[DFT-HSE06] VCrP (space group P-62m) (remark: doubtful: it includes the strain energy of another functional's geometry): ΔE_f = -0.44 eV/atom
[DFT (LDA)] Sn2Si4C3Ge3 (space group Pmm2): density of states N(E) averaged over approximately E_F ± 0.4 eV = 0.061 states/eV per atom